compound, symmetry, method, mass density [g/cm3], E_hull (compound itself excluded from the hull) [meV/atom], energy of cohesion [eV/atom]
Ba1 La1 O6 Ta1 V1, F-43m, r2SCAN meta-GGA, 7.68, 47, 6.78
Ge1 P4 Si2, I-42m, r2SCAN+rVV10, 3.10, 57, 4.07
Cu2 Hf1 O3, P-62m, r2SCAN meta-GGA, 7.30, 110, 5.83
Bi2NiS5, C2/m, r2SCAN+rVV10, 6.16, 151, 3.48